Simulation summary

[RPBE//rev-vdW-DF2] CNC(CH2)NC(ads) → CH2CNC(ads) + CN(ads) on O-covered Ru(0001), initial O coverage 9.8 atoms nm⁻², A = 1.02 nm² (remark: the top lies below the separated reactants or products): activation barrier from the adsorbed reactant = 1.16 eV, reverse activation barrier from the separately adsorbed products = -0.67 eV, energy of the transition state less that on the clean surface, both relative to the gas = 1.30 eV
[r²SCAN+rVV10//rev-vdW-DF2] the reaction cyclo[C(CH3)N(CH3)SiHN(CH3)]* → SiHN(C(CH3)(NCH3))(CH3)* on Ir(111) (remark: the same calculation in rev-vdW-DF2 missed its lab check): activation barrier from the adsorbed reactant = 0.88 eV
[optB88-vdW//rev-vdW-DF2] CF4* dissociation to CF3* + F* at the (211) surface of rhodium (remark: the same calculation in rev-vdW-DF2 missed its lab check): activation barrier from the adsorbed reactant = 1.53 eV, energy of the transition state relative to the gas-phase reactant = 1.27 eV
[r²SCAN+rVV10//rev-vdW-DF2] breakup of surface-bound CH3F into surface-bound CH3 and F fragments on (021)-oriented, Si-terminated C49 TiSi2 (crystal axes chosen so that a < c < b) (remark: the same calculation in rev-vdW-DF2 missed its lab check): activation barrier from the adsorbed reactant = 0.80 eV, energy of the transition state relative to the gas-phase reactant = 0.59 eV